We ran HSE06+rVV10 on r²SCAN+rVV10 geometries on one Sn atom on free-standing monolayer 1T-TiS2 with one S vacancy in the upper face (remark: the same calculation in r2SCAN+rVV10 missed its lab check) and found that its energy relative to an adatom on the pristine sheet (at its deepest site) is -0.11 eV.
We ran HSE06-D3(BJ) on r²SCAN+rVV10 geometries on an isolated sulfur atom on freestanding graphene with a one-ring, six-atom nanopore whose 6 rim carbons are replaced by oxygen (remark: barely checked against measurements) and found that its energy relative to an adatom on the pristine sheet (at its deepest site) is -1.31 eV.
When one C atom on free-standing graphene with a single C vacancy is calculated with r²SCAN+rVV10 (remark: barely checked against measurements), the energy relative to an adatom on the pristine sheet (at its deepest site) is -14.54 eV.
When one Li atom on free-standing graphene with a single C vacancy, at 2% biaxial tension is calculated with RPBE on r²SCAN+rVV10 geometries (remark: the same calculation in r2SCAN+rVV10 missed its lab check), the energy relative to an adatom on the pristine sheet (at its deepest site) is -1.43 eV and the energy relative to an adatom on the pristine sheet (at the transition state for passing through) is 1.01 eV.
When one Pt adatom on free-standing monolayer 1H-MoS2 with two S vacancies, one per face at the closest possible separation, under 6% biaxial tensile strain is calculated with HSE06+rVV10 on r²SCAN+rVV10 geometries (remark: the same calculation in r2SCAN+rVV10 missed its lab check), the energy relative to an adatom on the pristine sheet (at its deepest site) is -4.12 eV and the energy relative to an adatom on the pristine sheet (at the transition state for passing through) is -4.15 eV.